DFT results

Formula & Space group & System & Method & Remark & Result \\
\hline
perovskite ZnGeO$_{3}$ & Pnma & P substituting for Zn, 25% P substitution & DFT-HSE06 & doubtful: the cells may differ in a second way, such as a distortion that only some of them made, so their differences needn't come from the stated change & theoretical largest gap near E$_{F}$ 0.985 eV; theoretical gap between the highest occupied and lowest unoccupied levels 0.848 eV \\
HfTeSe$_{4}$ & - & S substituting for Se (next to 2 Hf and 1 Te) in a sheet, 1 out of 24 & PET-OMAD-S (machine-learned potential) & - & substitutional energy -0.3 eV \\
V$_{3}$AsN & Cmcm & - & r2SCAN+D3(BJ)-ATM & - & V/N 12 Å^3/atom \\
ordered PtS$_{1.5}$Se$_{0.5}$ & - & two-dimensional (2D) nanosheet & HISS & - & EA 4.4 eV \\
AuNbS$_{3}$ & P2$_{1}$/m & two-dimensional (2D) nanosheet, layer number N = 1 & r2SCAN+rVV10 & doubtful: it includes the strain energy of another functional's geometry & E$_{form}$ -0.7 eV atom⁻¹ \\
Sr8Sb5Te & I-4 & - & N12 & - & mean density of states in a window of roughly ±0.4 eV centred on E$_{F}$ 0.542 states/eV per atom \\
Au$_{5}$Cu$_{4}$Ge(101) surface & P4/mmm & 6.1-Å-thick slab & DFT-r2SCAN & - & mean density of states in a window of roughly ±0.2 eV centred on E$_{F}$ 0.357 states/eV per atom \\
monoclinic La4 P1 Pd1 Se2 & No. 10 & - & HISS & - & mean density of states in a window of roughly ±0.4 eV centred on E$_{F}$ 0.481 states/eV per atom; modulus of rigidity (Hill average) 33.15 GPa; E$_{VRH}$ 86.07 GPa; Voigt-Reuss-Hill Poisson ratio ν$_{VRH}$ 0.298; polycrystalline longitudinal sound velocity 4.292 km s⁻¹; v$_{t}$ (polycrystal) 2.301 km s⁻¹ \\
La$_{3}$Ni$_{4}$Si$_{2}$(010) surface & C2/m & 8.0-Å-thick slab & DFT-r2SCAN & - & avg. NN distance r$_{NN}$ 2.439 angstrom; film thickness measured between the outermost atomic centers 6.206 angstrom; shortest interatomic distance 2.188 angstrom \\
Ir$_{2}$ZnAl & P4/mmm & - & r2SCAN+SOC & - & mean density of states in a window of roughly ±0.4 eV centred on E$_{F}$ 0.298 states/eV per atom \\
CoCu$_{4}$Al$_{5}$(100) surface & C2/m & 10.0-Å-thick slab & r2SCAN+rVV10 & - & work function φ 4.2 eV \\
Ag4CuIn & P3m1 & - & r2SCAN+D4 & - & V/N 17 Å^3/atom \\
InGa3N3As & Cm & C substituting for N (next to 3 Ga and 1 In), 1 in 12 & PET-OMat-S (machine-learned potential) & - & substitutional energy 1.9 eV \\
Sb2AsS2 & C2/m & - & DFT-HSE06 & - & theoretical largest gap near E$_{F}$ 0.653 eV; theoretical gap between the highest occupied and lowest unoccupied levels 0.653 eV \\
Ti$_{3}$Zn$_{3}$N & Fd$\bar{3}$m & - & DFT-PBEsol & - & a-axis length 11.33 angstrom \\
Ni$_{3}$Cu$_{3}$Sn$_{2}$ & Pmmm & neutral Ni-site vacancy (next to 6 Cu, 2 Ni and 4 Sn), 32-atom supercell & HISS & - & mean density of states in a window of roughly ±0.4 eV centred on E$_{F}$ 0.308 states/eV per atom \\
Cu2HgSiSe2Te2 & Fmm2 & - & DFT-PBEsol & - & mean density of states in a window of roughly ±0.4 eV centred on E$_{F}$ 0.157 states/eV per atom \\
Ag$_{3}$VSSe$_{3}$ & R3m & Cl substituting for S, 1 out of 4 & WC & - & M$_{tot}$ per cell 1 μB; largest local magnetic moment (spin contribution) 1.194 μB \\
HfTa4Ir5 & P4/mmm & (110) surface, 6.1 Å film & DFT-HSE06 & doubtful: it includes the strain energy of another functional's geometry & surface formation energy 2.9 J/m2 \\
Ru$_{2}$AlSi & P4/mmm & Ir substituting for Ru, 1 out of 16 & DFT-PBEsol & - & mean density of states in a window of roughly ±0.4 eV centred on E$_{F}$ 0.387 states/eV per atom \\
Ba2TeH2 & I4/mmm & - & GLLB-SC & - & m$_{e}$* 0.47 m_e \\
Mn$_{3}$Ga$_{4}$(0001) surface & R$\bar{3}$m & 6.5-Å-thick slab & HISS & - & net magnetic moment μ 1.6 μB/atom \\
FePt$_{2}$Ni & P4/mmm & - & HISS & doubtful: the run may have ended in a false, metastable or unconverged electronic or spin state & mean density of states in a window of roughly ±0.4 eV centred on E$_{F}$ 0.245 states/eV per atom; spin polarization near the Fermi level -33.54 %; largest local magnetic moment (spin contribution) 3.743 μB \\
CdBe$_{2}$S$_{3}$ & Cc & - & DFT-r2SCAN & - & E$_{form}$ -1.0 eV atom⁻¹ \\